First-principles data

ωB97M-V//ωB97X-D3(BJ) gives the gas-phase dissociative ionization e⁻ + V(O)H2 → VH2⁺ (rearranged) + O + 2 e⁻ (remark: not checked against measurements; unsure, as CCSD(T) disagrees) a thermochemical onset at 0 K of 12.80 eV.

transition-state theory on r²SCAN+rVV10 gives the reaction AcOH → C2H3O2* + H* (by C-H scission; AcOH = acetic acid) on bare ruthenium(0001) (1.01 nm² cell, gas at 10 Pa) (remark: this method missed its lab check on sticking probabilities; assumes that the H is carried off) a common logarithm of the net per-site reaction rate in s⁻¹ at 150 °C, competition from other reactions ignored of 4.5, a common logarithm of the net per-site reaction rate in s⁻¹ at 250 °C, competition from other reactions ignored of 4.5, a common logarithm of the net per-site reaction rate in s⁻¹ at 350 °C, competition from other reactions ignored of 4.4 and a common logarithm of the net per-site reaction rate in s⁻¹ at 450 °C, competition from other reactions ignored of 4.2.

r²SCAN+rVV10 predicts that the etch step (*O)SiF3 + COF2(g) → *OCOF + SiF4(g) (COF2 breaking the last Si-O back bond; once the site has reacted with 1 HF) on a-SiO$_2$ with 4.1 F atoms/nm² (at the Si that starts bonded to F at 1.56, F at 1.57, F at 1.57 and O at 1.61 Å, whose 1.61 Å bond breaks, 1.45 nm² cell) (remark: one patch of a glass that a learned potential made; one site of one small amorphous model; the surface is metastable, as it has a lower form) has a ZPE correction to the activation energy from the adsorbed state of 0.01 eV, a zero-point vibrational energy (ZPVE) contribution to the transition state energy relative to isolated reactants of 0.03 eV, a zero-point contribution to the adsorption energy of the reactant of 0.02 eV and a zero-point energy correction to the reaction energy from separated reactants to separated products of 0.00 eV.

r²SCAN+rVV10 predicts that an isolated Mo atom on bare Si(100) with tilted surface dimers in p(2×2) order (remark: it lies within the top layers, so is no ordinary adatom) has a distance to the closest Si atom at the energetically most favorable site of 2.28 angstrom, a vertical distance above the outermost atom of the clean surface, at the minimum-energy site of -0.30 angstrom, a net atomic charge from Bader analysis at the most stable site of 0.05 e and an adatom local spin magnetic moment, magnitude, by Hirshfeld analysis at the energetically most favorable site of 0.00 Bohr magnetons.

HSE06 on r²SCAN+rVV10 geometries gives wurtzite GaN doped with 66.7% Sc on the cation sites (stress-free, one quasi-random Sc32Ga16N48 cell, uniform polarization reversal through the layered hexagonal structure) a calculated E$_g$ (at the transition state) of 2.25 eV.

optB88-vdW//r²SCAN+rVV10 predicts that H2 adsorbed on a full inhibitor layer of pyridine (bound by pyridine → C5H4N* + ½ H2; 4.5 per nm²) on bare TiN(100) (1.78 nm² cell) (remark: r2SCAN+rVV10 missed its lab check on layers' densities and losses) has a molecular E$_{ads}$, negative for exothermic adsorption of -0.14 eV.

ωB97X-D3(BJ) gives gaseous WCl5(NCO)⁻ (doublet, anion of: pentachloro(isocyanato)tungsten) a most positive spin population of an individual chlorine atom from Hirshfeld analysis of 0.06 and a Hirshfeld spin population on the isocyanato ligand of -0.01.

DD-PBE0 gives N on O's site in amorphous InGaZnO4 (cooled at 270 K/ps) (at an O site originally bonded to Ga at 1.87 Å, Zn at 2.03 Å, Zn at 2.05 Å, In at 2.26 Å, Fermi level at the conduction band minimum, against ½N2 and ½O2) (remark: a learned potential made the glass; not checked against measurements, and a related check on crystals missed; a single hole may be bound too weakly; one site in one model) an E$_f$ (q = 0) of 5.01 eV.

scalar-relativistic PBE0 predicts that a pair of neutral Ti and Cs atoms in vacuum (lowest electronic state found, classical scattering by the repulsive part of the potential, by centre-of-mass energy) (remark: not checked against measurements) has a momentum-transport cross section for collisions at 100 eV of 4.89 Å², a momentum-transport cross section for collisions at 300 eV of 2.95 Å², a momentum-transport cross section for collisions at 1000 eV of 1.49 Å² and a momentum-transport cross section for collisions at 3000 eV of 0.764 Å².

rev-vdW-DF2 predicts that solid Ti(C9H15N2)(C5H4tBu)Cl2 (C9H15N2 has SMILES CC(C)c1cc(C(C)C)[n-]n1) (molecular crystal, space group C2/c, 4 formula units per primitive cell) (remark: this method missed its lab check on differences between like compounds; this functional's sublimation energies depend on the pseudopotentials) has a ΔE$_{sub}$ (static, no vibrations) of 140.5 kJ mol⁻¹, a molar enthalpy of sublimation at T = 298 K, taken as the electronic sublimation energy minus 2RT of 135.6 kJ mol⁻¹, a crystal dissociation energy into unrelaxed monomers of 150.0 kJ mol⁻¹ and a monomer relaxation energy E(optimized) − E(crystal geometry) of -9.5 kJ mol⁻¹.

RPBE predicts that TiSi$_2$ (Strukturbericht C54), (131) twin boundary, Ru on Ti site (one solute atom per 0.73 nm², with a the shortest axis and c the longest) (remark: not checked against measurements) has a Rice-Wang ΔW$_{sep}$ per solute, no solute migration to a better surface site after cleavage (< 0 embrittling) of -0.41 eV.

r²SCAN+rVV10 predicts that the reaction Si-CH3 + H2O → Si-OH + CH4 of one molecule with one Si-CH3 bond in a-SiC:H (42 at.% H, Si$_{40}$C$_{44}$H$_{60}$) (at one 1.88 Å bond picked as typical, with the attacked Si bonded to 4 C, and the leaving C to 3 H and 1 Si at angles of 106°, 108° and 120° to the bond) (remark: not checked against measurements; the glass is a bond-switching model) has an insertion energy of the intact molecule from the gas phase to a site beside the bond in the empty glass of -0.29 eV.

RPBE predicts that diffusion of the interstitial H in bulk C11b WSi2 (remark: not checked against measurements) has an activation energy for migration of 0.31 eV.

r2SCAN gives an O atom (bonded to 2 In, 1 Ga and 1 Zn; to 2 In, 2 Ga and 1 Zn without the defect; 2.35 Å from the defect) at an O vacancy (charge 0; the missing O was bonded to 2 In and 1 Ga; nearest metals Ga at 1.4 Å, In at 1.8 Å, In at 2.3 Å, Zn at 2.7 Å and Zn at 3.4 Å) in amorphous oxide with a metal composition of In:Ga:Zn = 4:2:3 (remark: such values missed their lab check; a learned potential made the glass) a C_Q(¹⁷O) of 2.32 MHz and an electric field gradient asymmetry parameter of 0.23.

r2SCAN predicts that shear displacement of 1/2[1$\bar{1}$0] across the (111) slip plane in cubic AlAs [F$\bar{4}$3m, #216] (in the glide set) has a Burgers vector magnitude of the slip of 4.016 angstrom.

r²SCAN on r²SCAN+rVV10 geometries predicts that a Cl atom (in Cl4Mo; bonded to Mo) of the adsorbed product of the step O-H* + MoCl5 → O-MoCl4* + HCl on hydroxylated ($\bar{1}$11) face of monoclinic-phase HfO$_2$ bearing 2.3 terminal and 2.3 bridging OH groups per square nanometer (coverage 0.76 per nm²) (remark: the product may have lower forms) has a net Bader charge of the chlorine atom in the ground state of -0.49 e, a final-state partial charge on Cl from Bader analysis, including the charge of the core hole of 0.11 e and an adsorbate's uptake of Bader electrons in response to core ionisation (overstates the charge transfer) of 0.31.

r²SCAN+rVV10 predicts that HF adsorbed on bare cubic TaN(100), distorted (coverage 0.65 per nm², reacted: split into F (on Ta) and H (on Ta), 1 F-H bond opened) (remark: the thin slab distorts; the surface is metastable, as it has a lower form) has a net Bader charge on the adsorbate's original atoms of -1.16 e and a change in surface work function due to the adsorbate of 0.48 eV.

r²SCAN-D4//ωB97X-D3(BJ) predicts that the dissociative (e,2e) reaction of gas-phase IrOCl$_4$ leading to neutral IrOCl$_3$ and the Cl⁺ ion (remark: not checked against measurements) has a thermochemical onset at 0 K of 14.79 eV.

transition-state theory on optB88-vdW//r²SCAN+rVV10 predicts that the reaction O-H* + MoOCl4 → O-MoOCl3* + HCl at a full inhibitor layer of butylphosphonic acid (bound by BuPO3H2 + OH* → PC4H10O3* + H2O; 5.4 per nm²), less one molecule per cell, on amorphous Al$_2$O$_3$ with 7.2 OH/nm² (1.11 nm² cell, gas at 10 Pa) (remark: not checked against measurements; from a constrained structure, not a true saddle; one patch of a glass that a learned potential made; the reference layer relaxed to a lower form; the slab has a lower form; the true top may be higher; with estimated vibrations) has a common logarithm of the net per-site reaction rate in s⁻¹ at 250 °C, competition from other reactions ignored of -9.1, a common logarithm of the net per-site reaction rate in s⁻¹ at 400 °C, competition from other reactions ignored of -7.2 and a common logarithm of the net per-site reaction rate in s⁻¹ at 550 °C, competition from other reactions ignored of -6.0.

r²SCAN with half a core hole predicts that an O atom (neighbours Ga at 1.86 Å (which has 4 O), Zn at 1.93 Å (4 O), In at 2.28 Å (5 O), In at 2.63 Å (4 O); 2.73 Å from the defect) at an O vacancy (charge 0; the missing O was bonded to 2 In and 2 Zn; nearest metals In at 1.8 Å, In at 2.2 Å, Zn at 2.4 Å, Zn at 3.0 Å and Zn at 3.4 Å) in amorphous oxide with a metal composition of In:Ga:Zn = 1:1:4 (remark: such values missed their lab check; a learned potential made the glass; it may ionize in a larger cell) has a change in oxygen K-edge X-ray absorption onset energy from that of the same atom without the defect of -0.96 eV and an E$_{centroid}$(with defect) − E$_{centroid}$(without defect) for the same atom's O K-edge absorption of -0.64 eV.

optB88-vdW on rev-vdW-DF2 geometries gives an ordered monolayer of the phosphonic acid C6H6F9O3P (R-PO(OH)2 → RPO3H* + ½ H2, R = 1H,1H,2H,2H-perfluorohexyl) on bare W(110) (2.36 molecules per nm², 1 per cell) (remark: not checked against measurements; noisy by about 0.05 eV) a work function of the bare surface of 5.05 eV.

r²SCAN+rVV10 gives polar Pca2₁ orthorhombic Hf$_{0.5}$Zr$_{0.5}$O$_2$ (clamped to the polar phase's (001) plane at +3% biaxial strain, in its own lowest orientation, one quasi-random Hf16Zr16O64 cell) (remark: not checked against measurements) a short lattice constant of the pseudocubic cell of 4.951 angstrom, a middle pseudocubic lattice parameter of 5.191 angstrom and a longest pseudocubic lattice constant of 5.408 angstrom.

r²SCAN+rVV10//rev-vdW-DF2 gives the reaction H2* → 2 H* on Al/Sc-terminated Al3Sc(111) precovered with 10.3 H per nm² (1.16 nm² cell) (remark: not checked against measurements) a reaction energy with each species adsorbed separately of -0.07 eV.

PBE0-D3(BJ) predicts that the gas-phase reaction SiMe3(OtBu) → SiMe2(OtBu) + Me has a bond dissociation enthalpy at 298 K of 372.8 kJ mol⁻¹ and a reaction entropy at a temperature of 298 K and a pressure of 1 bar of 170 J/(mol K).

ωB97M(2) with measured sublimation enthalpies and rev-vdW-DF2's formation energy of the solid predicts that the reaction TiF4(g) + 5/2 [AlI3]2(g) + 7/2 H2(g) → TiAl(s) + 4 AlFI2(g) + 7 HI(g) (remark: the same calculation in ωB97M-V missed its lab check) has an enthalpy of reaction at 298 K of 8.62 eV.

rev-vdW-DF2 predicts that the band of the twist of SiH2 bonded to two Si (mixed with the wag of SiH2 bonded to two Si; rock of SiH3 bonded to Si; one mode per cell) at the reacting site after the step Si2H6(g) → Si2H5* + H* (at the two atoms of one dimer (bare Si and bare Si)) on clean Si0.25Ge0.75(001)-2×1 (2.5 nm² cell) (remark: not checked against measurements; the product may have lower forms) has an infrared intensity per cell for polarization perpendicular to the surface of 2.1 km/mol.

PBEsol predicts that a single Mo adatom on the Cu(100) surface whose outermost layer is one-quarter Ti (remark: not checked against measurements; the search for paths was incomplete; the adatom is metastable, as it's lower once it enters or rearranges the surface; a saddle lies slightly off the traced path; the added element's arrangement is assumed) has a minimum activation energy for surface diffusion by hopping of 0.691 eV and an adatom–surface atom exchange barrier, E$_{ex}$ of 0.194 eV.

PBE0-D3(BJ)//ωB97X-D3(BJ) predicts that the gas-phase dissociative electron attachment e⁻ + c-C4H7F → C4H7⁻ (SMILES [CH]1CCC1) + F (parent molecule: fluorocyclobutane) (remark: not checked against measurements) has a thermochemical onset at 0 K of 5.08 eV.

scalar-relativistic r²SCAN predicts that a pair of neutral As and Y atoms in vacuum (lowest electronic state found, head-on collision, by centre-of-mass energy) (remark: not checked against measurements) has a distance of closest approach at 1 eV of 1.902 angstrom, a distance of closest approach at 3 eV of 1.823 angstrom, a distance of closest approach at 10 eV of 1.641 angstrom, a distance of closest approach at 30 eV of 1.403 angstrom, a distance of closest approach at 100 eV of 1.113 angstrom and a distance of closest approach at 300 eV of 0.851 angstrom.

ωB97M-V//PBE0-D3(BJ) gives the gas-phase reaction GeH3(OiPr) → GeH2(OiPr) + H a bond dissociation enthalpy at 298 K of 341.1 kJ mol⁻¹, a reaction Gibbs energy, Δ$_r$G, at T = 298 K and p = 1 bar of 306 kJ mol⁻¹, a reaction Gibbs energy, Δ$_r$G, at T = 500 K and p = 1 bar of 282 kJ mol⁻¹ and a reaction Gibbs energy, Δ$_r$G, at T = 700 K and p = 1 bar of 256 kJ mol⁻¹.

rev-vdW-DF2 gives atomic Ni adsorbed on Ni/Si-terminated NiSi(111) precovered with 13.0 Si per nm² (1.16 nm² cell) a smallest bond length between Ni of the adsorbate and Si of the surface of 2.27 angstrom and a shortest adsorbate-surface Ni-Ni bond length of 2.59 angstrom.

HSE06 gives a carbon-for-nitrogen substitution (C$_{N}$) in orthorhombic Si$_2$N$_2$O [Cmc2$_1$, #36] (charge 0, spin 1/2, about C1 symmetry, nucleus: Si with 1 O at 1.62 Å, 2 N at 1.72 to 1.73 Å and 1 C at 1.81 Å, 1.81 Å from the atom with the most spin) a net unpaired spin inside the atomic Voronoi polyhedron of 0.015 electrons, a s-projected spin magnetization within the atom's PAW sphere of -0.004 electrons, a N$_p$↑ − N$_p$↓ in the atom's PAW sphere of -0.005 electrons and a d-projected spin magnetization within the atom's PAW sphere of 0.007 electrons.